Relaxed structures from a DFT study of interstitial H near the interface of amorphous Al2O3 on amorphous Si3N4

They can include metastable forms and reference structures, such as a clean host or a free molecule. Learned potentials proposed many of the starting structures, and made any amorphous part.

A periodic cell (Al104HN144O156Si108, charge -1), relaxed in HSE06:
513
Lattice="11 11 0 -11 11 0 0 0 22.616" pbc="T T T"
Si 0.733 3.416 0.24
Si -5.204 12.124 0.237
Si 5.88 12.137 0.191
N -4.436 13.67 0.227
N 6.683 13.673 0.173
Si 0.875 17.174 0.153
N 4.503 4.858 0.309
Si 0.849 6.281 0.34
O 0.097 15.72 0.263
N 4.544 15.803 0.257
N 0.136 21.273 0.344
N -0.256 1.997 0.433
N -0.275 12.933 0.427
O 0.023 4.878 0.544
N 0.105 10.261 0.451
O 0.049 18.529 0.49
O 0.003 7.606 0.649
Si -0.909 8.947 0.746
Al 1.988 9.899 0.745
Si 6.037 15.188 0.72
Si -0.83 19.916 0.652
Al -9.008 9.902 0.751
N 2.295 14.21 0.78
Si -5.025 15.189 0.773
N 2.271 3.26 0.938
Al -2.21 2.379 0.95
Al -2.219 13.361 0.966
O -2.42 11.565 1.106
O 8.648 11.573 1.105
Si 3.188 12.733 1.062
Si -7.842 12.751 1.092
N 2.207 17.011 1.179
N 2.215 6.07 1.288
N -9.047 11.627 1.33
N 1.973 11.616 1.313
Si 3.168 15.599 1.268
Si 0.268 0.647 1.429
Si 3.162 4.649 1.362
Si 3.33 7.346 1.442
N -4.102 9.109 1.416
N 6.908 9.144 1.356
Si 3.302 18.303 1.415
Si 0.309 11.673 1.519
N -2.229 17.035 1.648
N -2.27 6.078 1.676
N -4.954 11.547 1.811
N 6.119 11.604 1.786
N -8.524 8.669 2.026
N 2.504 8.715 2.026
Si -3.511 10.695 2.001
Si 7.535 10.701 1.958
N -1.47 19.998 2.221
N -4.572 4.639 2.328
N -1.557 9.047 2.284
N -4.566 15.671 2.342
N -6.316 6.982 2.406
N 4.715 7.024 2.408
Si 5.876 8.372 2.515
N 4.05 12.862 2.543
Si -2.385 7.523 2.628
Si -5.161 8.331 2.55
N -6.948 12.884 2.556
Si -2.332 18.505 2.585
N -2.166 3.188 2.676
Si -2.865 4.763 2.662
N -2.177 14.166 2.684
Si -2.851 15.75 2.659
N 3.706 4.51 3.029
Si 4.949 11.421 3.018
N 3.682 15.468 2.965
N -0.07 0.318 3.095
N 4.844 9.618 3.11
Si -6.133 11.388 3.06
Si 5.125 5.481 3.187
N -6.176 9.57 3.152
N -0.081 11.339 3.152
Si 5.102 16.436 3.158
N 7.109 7.5 3.33
N -3.928 7.483 3.385
Si -7.82 9.275 3.459
Si 3.201 9.328 3.462
Si 9.717 10.135 3.553
Si -1.319 10.168 3.604
N -2.92 10.819 3.65
N 8.103 10.776 3.619
Si -7.616 13.945 3.726
Si 3.37 13.927 3.711
N -8.133 10.955 3.876
N 2.826 10.965 3.909
N 1.698 2.515 3.973
N -1.498 7.235 4.024
Si -9.662 11.842 3.996
N 1.683 13.514 3.974
N -1.517 18.218 4.026
N 0.357 4.931 4.112
Si 1.324 11.848 4.069
N 0.367 15.936 4.127
Si -2.135 3.127 4.427
N -2.576 4.992 4.447
Si -2.146 14.12 4.44
N -2.564 15.984 4.44
N 5.629 11.733 4.539
N -5.396 11.726 4.555
Si -0.847 5.837 4.67
Si -3.776 6.427 4.728
Si -0.847 16.832 4.679
Si -3.737 17.461 4.697
N -5.308 5.625 4.789
N -5.274 16.67 4.8
Si 0.715 3.577 4.965
Si 7.237 11.445 4.957
Si -3.794 11.458 4.986
Si 0.708 14.578 4.977
N -8.256 8.812 5.121
N 2.77 8.815 5.117
N -0.953 20.515 5.138
N -0.971 9.525 5.17
N -3.325 13.213 5.301
N 7.692 13.204 5.282
N 4.022 13.791 5.344
N -6.966 13.805 5.354
N -0.763 2.815 5.487
N -0.77 13.809 5.5
Si -1.658 7.981 5.568
Si -8.281 10.514 5.574
Si 2.714 10.509 5.597
N -9.835 11.252 5.637
Si -1.654 18.992 5.564
N 1.159 11.258 5.7
Si -6.11 12.403 5.903
Si 4.899 12.394 5.889
N -3.35 7.472 6.006
N -3.348 18.496 5.987
N -0.728 6.698 6.194
N -0.735 17.701 6.196
N -3.793 10.317 6.348
N 7.221 10.323 6.331
Si -0.112 21.431 6.331
Si 5.212 5.546 6.42
Si -0.128 10.432 6.368
Si 5.191 16.526 6.414
N 1.503 3.75 6.502
Si 2.96 7.85 6.482
N 1.495 14.73 6.515
Si 2.953 18.846 6.482
N -7.194 11.294 6.615
N 3.819 11.29 6.618
Si 3.171 3.459 6.689
N -6.373 7.238 6.717
N 4.635 7.254 6.722
Si 3.165 14.44 6.691
Si -3.822 13.918 6.818
Si 7.181 13.911 6.797
N 3.793 4.973 7.047
N 9.753 11.519 7.033
Si -3.804 8.672 7.087
Si 7.198 8.685 7.077
N -1.264 11.521 7.061
N 3.781 15.954 7.052
Si -0.961 2.184 7.152
N 1.851 6.752 7.237
N -4.95 12.649 7.187
N 6.051 12.648 7.174
Si -0.966 13.183 7.175
N 1.85 17.74 7.232
N -4.716 15.394 7.267
N 6.277 15.385 7.254
Si 8.378 10.709 7.532
Si 0.169 6.518 7.566
N 0.449 9.438 7.631
Si -2.64 10.705 7.552
Si 0.17 17.515 7.563
N 0.458 20.439 7.607
N -2.215 9.016 7.688
N 8.797 9.015 7.666
N -2.377 2.891 7.808
N -7.8 8.986 7.841
N 3.194 8.995 7.844
N -2.38 13.891 7.831
Si 0.881 3.939 8.122
N -7.505 13.538 8.118
N 3.492 13.531 8.127
Si 0.877 14.933 8.137
Si 2.941 5.852 8.24
Si -6.437 7.998 8.241
Si 4.565 8.014 8.242
Si -7.474 11.844 8.213
Si 3.533 11.838 8.218
Si 2.935 16.841 8.241
N 0.257 2.394 8.452
N -0.304 5.082 8.462
N 0.254 13.39 8.479
N -0.307 16.083 8.462
N -4.809 8.422 8.558
N 6.193 8.442 8.556
Si -0.837 8.871 8.625
Si -9.166 9.658 8.623
Si 1.829 9.66 8.638
Si -0.826 19.873 8.608
N -8.955 11.329 8.807
N 2.053 11.328 8.826
Si -4.739 12.122 8.826
Si 6.269 12.122 8.812
N -0.331 7.372 8.964
N 7.62 11.057 9.035
Si -4.966 15.075 9.036
Si 6.032 15.071 9.025
N -0.31 18.378 8.963
N 2.149 4.612 9.063
N -3.391 11.054 9.058
N 2.147 15.604 9.075
N 3.829 6.895 9.39
N -6.234 11.489 9.368
N 4.777 11.49 9.372
N 3.825 17.881 9.387
Si -2.711 3.26 9.462
Si -2.716 14.253 9.489
Si 3.259 3.44 9.584
N -3.504 4.825 9.573
N -4.305 13.561 9.575
N 6.704 13.561 9.559
Si 3.26 14.433 9.595
N -3.501 15.819 9.593
Si 1.182 1.547 9.658
Si 1.188 12.544 9.683
Si -0.414 6.038 9.945
Si -0.417 17.043 9.946
N -1.081 9.789 9.989
N -6.338 15.322 10.001
N 4.667 15.309 10.009
N -1.081 20.793 9.97
Si -4.803 8.441 10.294
Si 6.198 8.456 10.291
N 1.608 9.156 10.272
N 1.61 20.158 10.258
Si -2.615 10.33 10.439
Si 8.389 10.342 10.424
N 2.329 2.459 10.61
N 2.339 13.456 10.638
Al -7.929 8.123 10.695
Al 3.075 8.13 10.698
N -1.649 3.088 10.795
O 6.304 6.766 10.847
N -6.297 9.104 10.826
N 4.705 9.117 10.842
N -1.659 14.077 10.829
N 0.268 0.848 10.947
Si -3.341 5.744 10.9
O -1.785 6.17 10.922
O -4.705 6.753 10.85
Si -6.415 10.845 10.933
Si 4.587 10.863 10.943
Si -3.33 16.756 10.905
O -1.789 17.219 10.906
Si 0.305 21.063 10.945
Al 4.573 5.823 11.035
Si 0.304 10.056 10.966
N 0.274 11.843 10.975
Al 4.563 16.812 11.037
O 0.723 5.952 11.059
O 0.703 16.906 11.072
N -3.519 9.045 11.209
N 7.478 9.068 11.201
Si -1.16 1.615 11.542
N 8.645 11.46 11.647
Si -1.161 12.603 11.568
N -2.346 11.437 11.669
O 3.44 6.915 11.947
O -7.742 11.114 11.903
O 3.26 11.12 11.927
O 3.432 17.903 11.941
N -5.311 11.411 12.112
N 5.679 11.443 12.126
Al -8.349 12.76 12.28
Al 2.655 12.77 12.323
Al -1.775 4.022 12.389
O -3.345 4.978 12.435
O 0 9.616 12.447
Al -1.779 14.997 12.435
O -3.325 15.995 12.442
O -0.002 20.63 12.425
O 4.968 5.176 12.795
Al 0.935 5.813 12.759
O 4.952 16.194 12.829
Al 0.929 16.798 12.773
Al -3.638 11.293 12.891
Al 7.361 11.307 12.881
Al -3.682 8.451 12.99
Al 7.296 8.463 12.976
O -7.001 13.759 13.033
O 3.991 13.777 13.106
O -1.174 2.347 13.153
O -0.444 4.728 13.22
O -1.185 13.322 13.185
O 1.98 4.441 13.306
O -0.439 15.701 13.268
Al -6.236 10.225 13.388
Al 4.746 10.243 13.392
Al -5.651 12.744 13.408
Al 5.351 12.758 13.444
O 1.982 15.447 13.375
Al -6.688 7.228 13.477
O -4.816 7.231 13.495
O 6.158 7.241 13.486
Al 4.296 7.263 13.485
O 1.422 1.706 13.657
O 1.11 7.184 13.741
Al -1.061 9.711 13.737
O 1.427 12.701 13.724
O 1.095 18.201 13.7
Al -1.066 20.698 13.712
Al -4.498 5.484 13.839
O -2.108 8.248 13.825
Al -4.506 16.491 13.826
O -2.127 19.248 13.795
Al 0.598 3.357 13.856
Al 3.675 4.396 13.885
O -7.051 8.845 13.879
O 3.925 8.871 13.914
O -4.377 9.837 13.902
O 6.609 9.847 13.886
O -3.916 12.775 13.902
O 7.089 12.775 13.923
Al 0.623 14.36 13.931
Al 3.676 15.416 13.973
O 8.736 10.889 14.221
O -2.262 10.893 14.251
O -6.484 11.577 14.469
O 4.481 11.587 14.486
O 3.788 6.167 14.771
Al -2.221 12.696 14.839
Al 8.809 12.694 14.841
O 3.805 17.178 14.806
O 0.266 9.838 14.926
O 0.25 20.838 14.9
Al -10.01 11.522 14.987
Al 0.881 19.181 15.039
O -3.118 5.944 15.101
Al 0.859 8.168 15.068
Al 0.987 11.522 15.062
O -5.027 15.277 15.145
O -3.136 16.955 15.089
O 5.968 15.272 15.167
Al -2.173 7.398 15.429
Al -2.185 18.405 15.4
O -2.234 3.39 15.516
O -2.263 14.4 15.498
O 0.533 3.583 15.612
O 3.422 3.67 15.567
Al -3.563 10.237 15.577
Al 7.469 10.24 15.551
O -0.504 1.236 15.652
O -0.521 12.241 15.714
O 0.546 14.555 15.706
O 3.394 14.687 15.693
O -0.471 7.347 16.02
O -8.648 11.108 15.983
O -0.483 18.371 15.969
O 2.336 11.111 16.107
Al -3.507 4.535 16.199
O 2.179 8.244 16.238
Al -6.792 11.237 16.181
Al 4.272 11.253 16.205
Al -3.538 15.559 16.196
O 2.207 19.318 16.179
Al 3.08 6.717 16.253
O 8.075 8.736 16.317
O -2.897 8.752 16.343
Al 3.095 17.799 16.273
O 6.034 10.678 16.434
O -2.887 11.837 16.414
O 8.184 11.817 16.415
O -5.023 10.619 16.477
Al -6.053 14.448 16.473
Al 4.966 14.453 16.528
Al 1.996 3.84 16.581
O 1.739 16.699 16.585
Al -0.894 3.492 16.67
O 1.765 5.613 16.676
Al -0.947 14.542 16.665
Al 1.965 14.948 16.702
O -6.134 12.743 16.852
O 4.899 12.748 16.895
Al 0.144 17.268 17.203
Al 0.182 6.242 17.26
Al 2.342 9.713 17.265
Al -8.823 9.805 17.291
Al 9.95 11.673 17.305
Al -4.424 12.278 17.296
Al 6.646 12.275 17.296
O 6.854 14.146 17.344
O -1.245 16.156 17.344
O -1.164 5.107 17.397
Al -1.118 11.79 17.358
O -4.219 14.17 17.353
O -4.167 5.627 17.592
O 3.989 10.109 17.596
O -7.135 10.172 17.623
O -4.245 16.644 17.57
O 4.126 6.808 17.655
O 4.155 17.773 17.678
O -1.259 2.36 17.973
O 1.697 3.021 18.038
O -1.472 13.456 17.965
O 9.514 10.103 18.07
O -1.447 10.175 18.059
O -10.365 11.391 18.066
O -6.502 15.144 18.061
O 4.607 15.125 18.127
Al 5.815 6.941 18.244
Al -2.806 8.919 18.238
Al 8.17 8.897 18.226
Al -5.144 6.91 18.262
O -4.659 8.562 18.297
O 6.327 8.575 18.288
O 1.471 14.412 18.314
O 0.452 11.827 18.358
O 1.354 9.335 18.628
Al -5.634 10.061 18.579
Al 5.424 10.087 18.647
O 1.289 20.003 18.553
Al -4.754 15.294 18.744
O -2.037 7.392 18.836
O -4.334 11.35 18.832
O 6.731 11.35 18.841
Al 6.395 15.243 18.76
O 0.786 17.299 18.825
O -2.077 18.375 18.809
O 0.847 6.525 18.882
Al 1.46 1.62 19.141
Al 3.605 6.191 19.271
Al -0.051 10.33 19.298
Al 3.675 17.164 19.325
Al 0.017 21.093 19.318
Al -1.845 5.685 19.404
Al 1.466 12.907 19.424
Al -1.843 16.706 19.375
Al -1.856 14.097 19.538
Al -7.108 14.315 19.568
O -3.145 15.426 19.605
Al -1.297 2.878 19.69
O -3.049 4.408 19.658
O 3.256 12.774 19.701
Al 4.068 14.332 19.678
O -0.547 4.518 19.818
O 5.304 6.122 19.842
O -7.815 12.739 19.769
O -0.702 15.389 19.778
O 2.796 4.758 19.908
O -5.624 6.128 19.874
Al 1.298 7.958 19.868
Al 1.08 15.736 19.908
Al 1.268 18.683 19.863
O 3.079 7.703 20.007
O 2.953 15.724 19.975
O 3.08 18.647 20.039
Al 1.049 5.121 20.148
O -2.99 9.429 20.063
O 7.922 9.35 20.11
O -6.48 10.101 20.142
O 4.515 10.149 20.169
O 5.763 14.328 20.188
O -5.408 14.406 20.174
O 0.174 2.143 20.277
Al 7.976 11.223 20.286
Al -3.159 11.261 20.299
O -0.155 8.824 20.412
O 8.288 13.006 20.379
O -2.98 13.056 20.364
O -0.147 19.598 20.409
O 9.798 10.988 20.458
O -9.528 11.128 20.482
O -1.244 11.297 20.456
Al -1.792 8.164 20.603
Al -1.815 19.118 20.602
O 1.372 11.515 20.693
O 1.034 14.115 20.932
Al -7.68 11.265 20.95
Al 3.324 11.339 20.96
O -1.882 6.445 21.107
Al 7.361 14.341 21.141
O -1.947 17.389 21.075
Al -6.881 8.66 21.183
Al 4.102 8.692 21.186
Al -3.864 14.388 21.213
O 1.14 17.22 21.163
O 1.126 6.434 21.343
Al 0.031 0.734 21.446
H 1.112 3.704 21.429
O -5.07 8.078 21.477
O 5.889 8.068 21.476
Al -0.091 11.537 21.706
O -4.284 11.036 21.806
O 6.776 11.051 21.777
Al -5.651 6.319 21.858
Al 5.301 6.324 21.862
O 2.841 9.752 21.865
O -8.008 9.742 21.986
Al 7.075 9.221 22.132
O -4.144 5.301 22.248
Al -3.963 9.227 22.214
O -4.195 16.24 22.208
O -2.16 3.764 22.28
O -2.143 8.79 22.285
O -2.251 14.702 22.277
O -2.131 19.724 22.278
N -6.846 12.216 22.405
N 4.214 12.191 22.399
Al -2.295 5.508 22.545
O -7.051 7.409 22.508
O 3.897 7.45 22.505
Al -2.307 16.452 22.519
Si 0.79 14.249 22.586
